DFT results

Task: estimate the transition-state theory on r²SCAN+rVV10 with PBEsol's prefactor result for a single Ta adatom at an A step (with a square microfacet) of Ru(0001) (remark: this method missed its lab check on barriers; the slab's magnetism may be an artefact; the prefactor is assumed, and may be tenfold off).
Answer: rate per path of descending the step by exchange (25 °C) 6.2e+07 s⁻¹, rate per path of descending the step by exchange (100 °C) 5e+08 s⁻¹, rate per path of descending the step by exchange (250 °C) 5.5e+09 s⁻¹ and rate per path of descending the step by exchange (400 °C) 2.1e+10 s⁻¹

Task: estimate the transition-state theory on PBEsol result for an isolated Rh adatom at an Ag-alloyed A-type step edge on Rh(111) (Ag in alternate edge sites) (remark: the same calculation in r2SCAN+rVV10 missed its lab check on barriers; the adatom is metastable, as it's lower once it enters or rearranges the surface; the added element's arrangement is assumed; the prefactor is assumed, and may be tenfold off).
Answer: rate per path of descending the step by exchange (25 °C) 730000 s⁻¹, rate per path of descending the step by exchange (100 °C) 1.5e+07 s⁻¹, rate per path of descending the step by exchange (250 °C) 4.7e+08 s⁻¹ and rate per path of descending the step by exchange (400 °C) 3.2e+09 s⁻¹

Task: estimate the transition-state theory on r²SCAN+rVV10 result for Mo/Mo(110), single adatom at a close-packed step with alternating Mo and Mg edge atoms (remark: this method missed its lab check on barriers; the adatom is metastable, as it's lower once it enters or rearranges the surface; the slab's magnetism may be an artefact; the added element's arrangement is assumed; the prefactor is assumed, and may be tenfold off).
Answer: rate per path of descending the step by exchange (25 °C) 990 s⁻¹, rate per path of descending the step by exchange (100 °C) 72000 s⁻¹, rate per path of descending the step by exchange (250 °C) 9.7e+06 s⁻¹ and rate per path of descending the step by exchange (400 °C) 1.5e+08 s⁻¹

Task: estimate the transition-state theory on PBEsol with r²SCAN+rVV10's prefactor result for an individual Ru adatom at the Cu(111) B-step with triangular microfacets (remark: the same calculation in r2SCAN+rVV10 missed its lab check on barriers; the adatom is metastable, as it's lower once it enters or rearranges the surface; the prefactor is assumed, and may be tenfold off; only a scale, as the barrier is under 3 kT).
Answer: rate per path of descending the step by exchange (25 °C) 5.4e+11 s⁻¹, rate per path of descending the step by exchange (100 °C) 6.5e+11 s⁻¹, rate per path of descending the step by exchange (250 °C) 8e+11 s⁻¹ and rate per path of descending the step by exchange (400 °C) 9e+11 s⁻¹